Simulation summary

compound & space group & system & observed & functional & result \\
\hline
GdAgHg22Cd8S32 & P-42m, tetragonal & - & - & r2SCAN+rVV10 & D_calc 6.70 g/cm3; ΔE vs. competing phases 55 meV/atom; cohesive energy 2.48 eV per atom \\
Cu2Al2Si5Se8S2 & C2, monoclinic & - & - & r2SCAN+rVV10 & D_calc 3.74 g/cm3; cohesive energy 4.11 eV per atom \\
CaCuSe4O10 & P-1, triclinic & - & - & r2SCAN+U+rVV10 & D_calc 4.11 g/cm3; ΔE vs. competing phases 38 meV/atom \\
Mg3Ga2Te4O18 & P321 & - & - & r²SCAN & D_calc 5.56 g/cm3; ΔE vs. competing phases 49 meV/atom; cohesive energy 4.32 eV per atom \\
Al18AsN17 & Pmc2_1, orthorhombic & - & - & r²SCAN & D_calc 3.39 g/cm3; ΔE vs. competing phases 80 meV/atom; cohesive energy 5.63 eV per atom \\
Zn5BeGa2Al10O24 & C2, monoclinic & - & - & r²SCAN & D_calc 4.77 g/cm3; ΔE vs. competing phases 21 meV/atom; cohesive energy 5.66 eV per atom \\
ordered Ba0.5Sr4Ca0.5Si2Se4 & R-3m, rhombohedral & - & - & r²SCAN & D_calc 4.29 g/cm3; ΔE vs. competing phases 49 meV/atom; cohesive energy 4.41 eV per atom; density of states at the Fermi energy 0.18 per eV per atom \\
AuHf2(PO4)3 & C2, monoclinic & - & - & r²SCAN & D_calc 5.36 g/cm3; ΔE vs. competing phases 39 meV/atom; cohesive energy 6.05 eV per atom \\
Sc3Nb3F20 & P1, triclinic & - & - & r²SCAN & D_calc 3.55 g/cm3; cohesive energy 5.53 eV per atom \\
(H3O)6Sn2SbCl18·24H2O & P-1 & - & - & r2SCAN+rVV10 & D_calc 1.98 g/cm3; ΔE vs. competing phases 0 meV/atom; cohesive energy 3.41 eV per atom \\
Ag8Cu8Al15ReS32 & P-4 & - & - & r2SCANh & D_calc 3.93 g/cm3 \\
Y4Rh2N & Fd-3m & - & - & r²SCAN & D_calc 6.86 g/cm3; ΔE vs. competing phases 116 meV/atom; cohesive energy 5.58 eV per atom; density of states at the Fermi energy 0.74 per eV per atom \\
YScSe3 & Fddd, orthorhombic & - & - & r2SCAN+rVV10 & D_calc 4.74 g/cm3; ΔE vs. competing phases 25 meV/atom; cohesive energy 5.38 eV per atom \\
Hf3Sn2B3 & P-6m2 & - & - & r²SCAN & D_calc 10.95 g/cm3; ΔE vs. competing phases 60 meV/atom; cohesive energy 6.22 eV per atom; density of states at the Fermi energy 0.18 per eV per atom \\
PdPtF8 & C2, monoclinic & - & - & r2SCAN+rVV10 & D_calc 6.19 g/cm3; ΔE vs. competing phases -8 meV/atom; cohesive energy 3.20 eV per atom \\
Ca36N11HTe18 & C2 & - & - & r²SCAN & D_calc 3.91 g/cm3; ΔE vs. competing phases 17 meV/atom; cohesive energy 4.10 eV per atom \\
TiWPb & P4/nmm, tetragonal & - & - & r²SCAN & D_calc 11.64 g/cm3; cohesive energy 5.11 eV per atom; density of states at the Fermi energy 0.561 per eV per atom \\
fluorite-type PtAl2 & Fm-3m & - & density 7.963 g/cm³ (X-ray) & r²SCAN & D_calc 8.04 g/cm3; ΔE vs. competing phases -30 meV/atom; cohesive energy 5.25 eV per atom; density of states at the Fermi energy 0.38 per eV per atom \\
Ta9W12SnBi & P4mm & - & - & r²SCAN & D_calc 16.95 g/cm3; ΔE vs. competing phases 44 meV/atom; cohesive energy 7.57 eV per atom; density of states at the Fermi energy 0.44 per eV per atom \\
TlSrO2 & R-3m, rhombohedral & - & - & r²SCAN & D_calc 8.02 g/cm3; ΔE vs. competing phases 198 meV/atom; cohesive energy 4.10 eV per atom; density of states at the Fermi energy 0.61 per eV per atom \\
V3Ni13Cu2 & Cmmm, orthorhombic & - & - & r²SCAN & D_calc 8.88 g/cm3; ΔE vs. competing phases 29 meV/atom; cohesive energy 4.69 eV per atom; density of states at the Fermi energy 0.64 per eV per atom \\
PbCdTeO6 & P321 & - & - & r²SCAN & D_calc 7.56 g/cm3; cohesive energy 3.74 eV per atom \\
Ir2B & P6_3/mmc, hexagonal & - & - & r²SCAN & D_calc 18.48 g/cm3; ΔE vs. competing phases 47 meV/atom; cohesive energy 6.94 eV per atom; density of states at the Fermi energy 0.61 per eV per atom \\
Ca3Au4Ga7 & Immm, orthorhombic & - & - & r²SCAN & D_calc 8.37 g/cm3; ΔE vs. competing phases 57 meV/atom; cohesive energy 3.39 eV per atom; density of states at the Fermi energy 0.35 per eV per atom \\
NiAs-type magnesium telluride & - & - & MgTe (phase not stated): cohesive energy 571 kJ/mol, or 2.96 eV per atom (heats of formation); MgTe (wurtzite, P63mc): density 3.85 g/cm³ & r2SCAN+rVV10 & D_calc 4.85 g/cm3; ΔE vs. competing phases 29 meV/atom; cohesive energy 3.15 eV per atom \\
Ce3(PO4)4 & P3_221, trigonal & spin-restricted & - & r2SCAN+U & D_calc 3.62 g/cm3 \\
Cd4Ta2O9 & P2_1/c, monoclinic & - & - & r²SCAN & D_calc 8.56 g/cm3; ΔE vs. competing phases 17 meV/atom; cohesive energy 5.20 eV per atom \\
TiNb5C4 & C2/m, monoclinic & - & - & r²SCAN & D_calc 7.23 g/cm3; ΔE vs. competing phases 46 meV/atom; cohesive energy 7.37 eV per atom; density of states at the Fermi energy 0.38 per eV per atom \\
Nb4GaC3 & P6_3/mmc, hexagonal & - & - & r²SCAN & D_calc 7.69 g/cm3; ΔE vs. competing phases -12 meV/atom; cohesive energy 7.09 eV per atom; density of states at the Fermi energy 0.28 per eV per atom \\
NaMgAuSnO4 & P2_1/c, monoclinic & - & - & r²SCAN & D_calc 7.18 g/cm3; ΔE vs. competing phases 26 meV/atom; cohesive energy 4.43 eV per atom \\
Rb32AcTi7O31F & P1 & - & - & r2SCANh & D_calc 4.03 g/cm3; ΔE vs. competing phases 18 meV/atom \\
Sr3Ru8O18 & C2/m, monoclinic & - & - & r²SCAN & D_calc 5.70 g/cm3; ΔE vs. competing phases 89 meV/atom; cohesive energy 5.21 eV per atom; density of states at the Fermi energy 0.29 per eV per atom \\